{"compound": "AuLaN", "space_group": "No. 129", "system": "(100) facet, 9.1 Å film", "method": "r2SCAN", "⟨d_NN⟩ [Å]": 2.302, "distance between the top and bottom atomic planes of the slab [Å]": 7.133, "shortest interatomic distance d_min [Å]": 2.152}